First-principles data

1. V_O near the SiO2/GaN interface on the polar faces of GaN, 1.1 Å into the amorphous SiO2 from interface 2, the N face, (000-1), of GaN against SiO2, total charge 0, reaction: Si-Si + HF → Si-F + H-Si: r2SCAN (remark: one path at one site in one model; not checked against measurements) energy of the initial state relative to the neutral site alone and HF in the gas -0.46 eV, energy of the final state relative to the neutral site alone and HF in the gas -0.47 eV
2. normal Si-O bond in the near-interface region of SiO2 on Si-strained Si0.75Ge0.25(001), 0.8 Å into the amorphous SiO2 from interface 1, total charge 0, reaction: Si-O + HF → Si-F + H-O: RPBE (remark: one path at one site in one model; not checked against measurements) energy of the initial state relative to the neutral site alone and HF in the gas 0.35 eV, energy of the transition state relative to the neutral site alone and HF in the gas 1.99 eV, energy of the final state relative to the neutral site alone and HF in the gas 1.69 eV